## Ga3AlP4 (P-43m), Na on Ga's site, an ordered alloy
DD-RSH-CAM results
remark: a charge may not be stable
(4+/0) transition level above the valence band: 0.08 eV
(4+/0) transition level below the conduction band: 2.29 eV

## gaseous SnCl4(PH3), name: tetrachloro(phosphine)tin
G0W0@ωB97X-D3(BJ)//ωB97X-D3(BJ) results
remark: not checked against measurements
IE of occupied level 2, numbered from the top with degenerate levels merged: 11.4 eV
IE of occupied level 3, numbered from the top with degenerate levels merged: 11.9 eV
IE of occupied level 4, numbered from the top with degenerate levels merged: 12.3 eV
IE of occupied level 5, numbered from the top with degenerate levels merged: 13.9 eV
IE of occupied level 6, numbered from the top with degenerate levels merged: 14.1 eV
IE of occupied level 7, numbered from the top with degenerate levels merged: 15.4 eV

## M-phase (P21/c) Hf₀.₅Zr₀.₅O₂ (111) film with 6 layers of metal ions and vacuum on both sides, Hf and Zr in alternate planes, bare, doped with 1 Si for Hf per 49 Å² cell, dopants in the second cation layer
one-shot HSE06 on r2SCAN+rVV10 orbitals and geometries results
remark: the same calculation in r2SCAN+rVV10 missed its lab check
seg. energy vs. mid-slab position (negative = favourable): -0.632 eV per Si

## pristine Co(0001), ordered monolayer of the phosphonic acid C12H24F3O3P (R-PO(OH)2 → RPO3H* + ½ H2, R = 12,12,12-trifluorododecyl), 1-molecule cell, 3.17 molecules/nm²
BEEF-vdW on rev-vdW-DF2 geometries results
remark: this kind of calculation missed its lab check; such changes were mostly too negative
coating-induced work function change: -0.10 eV

## In vacancy near the interface of Al₂O₃ on an In-terminated InP(001) surface, interface 1 (Al₂O₃ on the upper cation-terminated (001) face of InP), 1.2 Å into InP, bonded to 2 O + 2 P
r²SCAN results
remark: one site in one model; the same calculation in HSE06 missed its lab check
effective Hubbard correlation energy U of the defect at charge -2: 0.03 eV

## zinc-blende InP (F-43m), Mg on In's site next to P on In's site, charge -1, C1 symmetry, local vibrational mode: the highest of 14 found about its light atoms
PBEsol at r2SCAN's lattice results
remark: further local modes may be missing
vibrational wavenumber in the harmonic approximation using a cell with 64 sites and a single k point: 406 cm-1

## Al (No. 225), vacancy-assisted Li migration, substituting for Al, as a complex with a vacant Al site
optB86b-vdW on r2SCAN geometries results
remark: the same calculation in r2SCAN missed its lab check on differences between solutes
activation energy of diffusion with equilibrium vacancies: 1.18 eV
Ea for diffusion at constant cv: 0.66 eV

## gallium zinc oxide (amorphous, 1 Ga per 5 Zn), O atom (bonded to 2 Ga and 1 Zn at 1.84 to 1.95 Å), pristine structure from quench run 7
HSE06 on r2SCAN geometries results
remark: such values missed their lab check; a learned potential made the glass; the sign means little, as η is near 1
¹⁷O quadrupolar coupling constant C_Q: 5.07 MHz

## outward hopping of atomic N at the Cu(110) facet, N areal density 1.8 nm⁻², from the energetically preferred site 2.15–4.3 Å below the surface to that in the top 2.15 Å
r2SCAN+rVV10 on rescaled rev-vdW-DF2 geometries results
remark: the same calculation in rev-vdW-DF2 missed its lab check; a whole plane shifted sideways, so it may depend on the slab's size
overall barrier height excluding zero-point energy: 0.75 eV

## Mo at the coincidence boundary between Ru (0001) and TiN (001), interfacial solute density of one atom per 1.01 nm², 16:11 surface cells in coincidence at 4.3°, TiN side strained by 3.1% and -0.2%
RPBE results
remark: the same calculation in r2SCAN missed its lab check; an idealized interface, with no sites tried inside the TiN
Rice-Wang strengthening energy per solute atom (positive = strengthening, negative = embrittling), solute remaining on the TiN surface: 4.34 eV

## GaN(10-10), with one NH2 on each top Ga and one H on each top N, band of the rock of CH3 bonded to Si (the 3rd highest in wavenumber of 3 such; one mode per cell) at the reacting site after the step N-H* + SiMe3(NMe2) → N-SiMe3* + HNMe2, 1.0 nm² cell
GGA-PBEsol results
remark: not checked against measurements; another conformer than in r2SCAN+rVV10; the product may have lower forms; rough, from few k-points
in-plane infrared intensity Ix + Iy per cell: 3.8 km/mol

## antipolar Pbca HfO₂ (001) slab in vacuum (6 cation layers), indexed on a 10.0 × 5.2 × 5.0 Å cell, clean surfaces, 1 Ti substituting for Hf per 52 Å² cell, dopants in the surface cation layer
r2SCAN+rVV10 results
remark: not checked against measurements
mean doping-induced bond-vector change in cation layer 1 from the dopant-side face: 0.20 angstrom
mean doping-induced bond-vector change in cation layer 2 from the dopant-side face: 0.09 angstrom
mean doping-induced bond-vector change in cation layer 3 from the dopant-side face: 0.03 angstrom
mean doping-induced bond-vector change in cation layer 4 from the dopant-side face: 0.01 angstrom
mean doping-induced bond-vector change in cation layer 5 from the dopant-side face: 0.01 angstrom
mean doping-induced bond-vector change in cation layer 6 from the dopant-side face: 0.00 angstrom

## Mg1 Se2 Zn1 (P-4m2, tetragonal), Zn-site K, chemically ordered alloy
r2SCAN+rVV10 with HSE06 band edges + a polaron self-interaction correction results
remark: the host's gap may be too narrow; this method missed its lab check
(0/−) acceptor level above the valence band: 0.92 eV
(0/−) acceptor level below the conduction band: 2.02 eV

## α-quartz SiO₂, Ge-vacancy pair (Ge_Si–V_O), net magnetization 0 μB (q = +2), 1 μB (q = +1)
DD-r2SCAN results
remark: one charge is never the lowest (negative U); an unsure charge correction
(2+/+) double donor level above the valence band: 3.87 eV
(2+/+) double donor level below the conduction band: 6.71 eV

## an extra La atom in amorphous Ru70Ta30, relaxed from the largest voids, mean over sites
RPBE on r2SCAN geometries results
remark: not checked against measurements; a learned potential made the glass
dissolution energy relative to bulk La: 1.04 eV
saddle-point energy of the lowest-barrier hop relative to bulk La: 3.29 eV

## gallium zinc oxide (amorphous, 2 Ga per 1 Zn), Ga atom (bonded to 4 O; to 5 O without the defect; 2.50 Å from the defect) at an O vacancy (charge +2; the missing O was bonded to 2 Ga and 1 Zn; nearest metals Zn at 1.9 Å, Ga at 2.5 Å, Ga at 2.8 Å, Ga at 2.8 Å and Ga at 3.2 Å)
r²SCAN results
remark: such values missed their lab check; a learned potential made the glass; the sign means little, as η is near 1
⁷¹Ga quadrupolar coupling constant C_Q: 6.0 MHz
EFG asymmetry parameter η: 0.98

## six-coordinate site of α-AlF₃(01-12), reaction Al* + 3 F* + 2 Htfac(g) → Al vacancy + AlF(tfac)2(g) + 2 HF(g) (tfac = trifluoroacetylacetonate) at a top Al atom (originally bonded to 6 F), periodic surface cell, 1.92 nm² in area
rev-vdW-DF2//r2SCAN+rVV10 results
remark: r2SCAN+rVV10 missed its lab check on which materials etch
overall reaction energy per atom removed: 4.00 eV

## gas-phase ligand exchange Ru(CH₂CHCH₂)₂(cod) + AlCl₃ → Ru(CH₂CHCH₂)(cod)Cl + Al(CH₂CHCH₂)Cl₂, cod: 1,5-cyclooctadiene
transition-state theory with Eckart tunneling on r2SCAN-D4//ωB97X-D3(BJ) results
remark: not checked against measurements; in ωB97M-V at 300 °C it's limited by the products' separation, so only an upper bound
decadic logarithm of the reaction rate constant in cm³ per molecule per second at 100 °C in the high-pressure limit: -23.0
decadic logarithm of the reaction rate constant in cm³ per molecule per second at 200 °C in the high-pressure limit: -19.5
decadic logarithm of the reaction rate constant in cm³ per molecule per second at 300 °C in the high-pressure limit: -17.3
decadic logarithm of the reaction rate constant in cm³ per molecule per second at 400 °C in the high-pressure limit: -16.0

## amorphous In-Ga oxide (In:Ga = 1:5), O atom (bonded to 4 Ga; 2.86 Å from the defect) at an O vacancy holding one H (charge +1; as H on metal; the missing O was bonded to 3 Ga; nearest metals Ga at 1.8 Å, Ga at 2.0 Å, Ga at 2.1 Å, Ga at 3.1 Å and Ga at 3.6 Å)
r²SCAN results
remark: such values missed their lab check; a learned potential made the glass
¹⁷O quadrupolar coupling constant C_Q: -5.03 MHz
EFG asymmetry parameter η: 0.60

## NaCl (No. 225), under uniaxial tension along [100], all other stress components relaxed
r²SCAN results
true stress σ at a tensile strain of 9.4%: 2.86 GPa
true stress σ at a tensile strain of 10%: 2.93 GPa

## free-standing brookite TiO₂ nanosheet with (001) faces and 6 cation layers, orientation given for a 9.2 × 5.4 × 5.1 Å bulk cell, 1 × 2 nitrogen atoms replacing 1 × 3 oxygen atoms per 50 Å² cell on each face
r2SCAN+rVV10 results
remark: not checked against measurements
deviation of the cation interplanar spacing d_1,2 from its bulk value (planes indexed from the surface, averaged over the two film surfaces): -8.8 %
deviation of the cation interplanar spacing d_2,3 from its bulk value (planes indexed from the surface, averaged over the two film surfaces): 2.1 %
deviation of the cation interplanar spacing d_3,4 from its bulk value (planes indexed from the surface, averaged over the two film surfaces): 0.1 %

## InGaZnO₄ (No. 10), Si-vacancy pair (Si_Ga–V_In), cations ordered, In site, first shell of 6 O with mean distance 2.19 Å, m_tot = 2 μB at q = +2 and 1 μB at q = +1
DD-r2SCAN results
remark: the same atoms are lower as another defect; such barriers missed their lab check, and real ones can be far lower
Marcus activation energy for electron capture by the defect in charge state +2: 0.55 eV
classical hole-capture energy barrier from the crossing of the configuration-coordinate curves, initial charge +1: 0.00 eV
Marcus hole-capture barrier, q = +1: 0.00 eV

## adsorbed H₂O on Mo(110) with preadsorbed CO at 12.5 per nm², slab area 1.12 × 10⁻¹⁴ cm² per cell
optB88-vdW//rev-vdW-DF2 results
remark: the same calculation in rev-vdW-DF2 missed its lab check on clean surfaces
adsorption energy ΔE_ads (exothermic negative): -0.31 eV
change in adsorption energy relative to the clean surface (positive = weaker binding): 0.37 eV

## Pca2_1 Hf₀.₅Zr₀.₅O₂:(La,Gd) with 3.12% La and 3.12% Gd on the cation sublattice and 1.56% charge-compensating V_O on the O sublattice, zero pressure, single Hf₁₅Zr₁₅LaGdO₆₃ SQS realization, lowest switching path found with all atoms free to move independently, 32 f.u.
r2SCAN+rVV10 results
remark: 4f levels left out
cell volume per cation at the saddle point: 34.01 Å^3
calculated energy band gap (at the transition state): 4.4 eV

## bare NiAl(110) surface, ordered monolayer of the phosphonic acid C4H11O3P (R-PO(OH)2 → RPO3H* + ½ H2, R = butyl), 1-molecule cell, 4.33 molecules/nm²
rev-vdW-DF2 results
remark: this kind of calculation missed its lab check
coating thickness t (highest atom of the surface before coating to highest atom of the monolayer, H ignored): 7.4 angstrom

## reaction Ir(C2H4)2(acac)* → Ir(C2H4)2* + acac* on Ir(111) precovered with 11.2 Al per nm², 1.61 nm² cell, acac: acetylacetonate
optB88-vdW//rev-vdW-DF2 results
remark: the same calculation in rev-vdW-DF2 missed its lab check on clean surfaces' barriers; the surface itself rearranges; an adsorbed state may be short-lived; the search may have missed a lower arrangement of the layer; DFT didn't follow the whole path
activation energy from the adsorbed reactant: 0.47 eV

## bare C54-TiSi2(001), O atom (in C3CoO3; bonded to C) of reacted Co(CO)3(NO) (split into C3CoO3 (on Si and Ti), N (on Si and Ti) and O (on Si and Ti)), coverage 0.64 per nm²
PBEsol ΔSCF on r2SCAN+rVV10 geometries results
remark: its lab check passed, but had no case like this; the thin slab distorts; the surface is metastable, as it has a lower form; other products may be lower
EB(O 1s) (EF = 0, calibrated to one experimental line): 532.61 eV

## β-Si₃N₄ (No. 176), Si-Si pair (Si_N–Si_N), charge +1, spin 1/2, on the N site with 3 Si at a mean 1.73 Å and the N site with 3 Si at a mean 1.73 Å, about C3 symmetry, nucleus: N with 3 Si at 1.78 Å, 2.94 Å from the atom with the most spin
HSE results
remark: this charge is never the stable one
¹⁴N principal hyperfine coupling constant (smallest in magnitude): 3.74 MHz
intermediate-magnitude principal value of the ¹⁴N hyperfine tensor: 3.74 MHz
¹⁴N HFC tensor principal value of greatest magnitude: 12.5 MHz
core contribution to A_iso(¹⁴N): -2.82 MHz

## free-standing ZrO₂ slab (parent phase: cubic Fm-3m, orientation: (111), cation layers: 5), double-sided HF adsorption, 1 per side per 45 Å² cell
r2SCAN on r2SCAN+rVV10 geometries results
remark: not checked against measurements; the film left that phase as it relaxed, and what it became depends on the search; the bare film was held to its symmetry
average adsorption energy E_ads per HF molecule, referenced to the clean slab (negative if favourable): -2.610 eV

## reaction H2* → 2 H* on Si-terminated PtSi(011) (axes b < a < c) precovered with 5.1 H per nm², slab area 1.58 × 10⁻¹⁴ cm² per cell
r2SCAN+rVV10//rev-vdW-DF2 results
remark: the same calculation in rev-vdW-DF2 missed its lab check on clean surfaces' barriers
activation energy from the adsorbed reactant: 0.66 eV
reverse barrier referenced to the products adsorbed separately: 0.61 eV
energy of the activated complex relative to the reactant in the gas phase: 0.60 eV
ETS(covered) − ETS(clean), both relative to the gas phase: 0.34 eV

## bare rutile SnO2(110), ordered monolayer of the phosphonic acid C6H2F5O3P (R-PO(OH)2 → RPO3H* + H*, R = pentafluorophenyl, H* on a surface anion)
BEEF-vdW on rev-vdW-DF2 geometries results
remark: not checked against measurements; sensitive to the slab's thickness; a small difference, which magnifies errors; at one density or more, protons moved, so the layer isn't quite the equation's product
differential reaction energy per molecule from 1.86 to 2.33 molecules/nm² (negative = favorable): -3.3 eV
differential reaction energy per molecule from 2.33 to 3.11 molecules/nm² (negative = favorable): -1.6 eV

## indium zinc oxide (amorphous, 1 In per 5 Zn), Zn atom (bonded to 4 O; 3.33 Å from the defect) at an O vacancy (charge 0; the missing O was bonded to 2 In and 2 Zn; nearest metals In at 1.5 Å, Zn at 2.0 Å, In at 2.5 Å, Zn at 2.5 Å and Zn at 3.3 Å)
r²SCAN results
remark: such values missed their lab check; a learned potential made the glass; includes a lasting rearrangement of the glass
nuclear quadrupole coupling constant C_Q of ⁶⁷Zn: 20.4 MHz
EFG asymmetry parameter η: 0.34